YbCl2 (Pbca); DFT (r2SCAN); formation enthalpy: -2.6 eV atom⁻¹ [measured: formation enthalpy = -184.5 kcal/mol (298 K, solution calorimetry)]